Calculated properties

amorphous InGaO_x (In/Ga = 2/1), O atom (bonded to 2 In and 1 Ga; 2.66 Å from the defect) at an O vacancy holding two H (charge +2; as one H on metal and a hydroxyl; the missing O was bonded to 2 In and 2 Ga; nearest metals Ga at 1.9 Å, In at 2.2 Å, In at 2.3 Å, Ga at 3.3 Å and Ga at 3.5 Å) | r2SCAN meta-GGA (remark: not checked against measurements; a learned potential made the glass; without the cell's charged background, about 0.2 eV higher per unit of positive charge; with the core hole its sign may differ) | initial-state O 1s binding-energy shift (relative to its element's mean in the defect-free film): -0.11 eV | initial-state O 1s binding-energy shift (relative to the same atom without the defect): 0.09 eV
a-InGaZnO4 at a low density of 5.53 g/cm³, O atom (bonded to 2 Ga and 1 Zn; 2.48 Å from the defect) at an O vacancy with one H 4.3 Å away (charge +1; as H on metal; the missing O was bonded to 3 Ga and 1 Zn; the metals nearest to the vacant site are Ga at 2.1 Å, Zn at 2.2 Å, Ga at 2.4 Å, Ga at 2.5 Å and Ga at 3.1 Å) | r2SCAN meta-GGA (remark: not checked against measurements; a learned potential made the glass; the structure isn't a minimum in HSE06; without the cell's charged background, about 0.2 eV higher per unit of positive charge; with the core hole its sign may differ) | initial-state O 1s binding-energy shift (relative to its element's mean in the defect-free film): 0.32 eV | initial-state O 1s binding-energy shift (relative to the same atom without the defect): 0.50 eV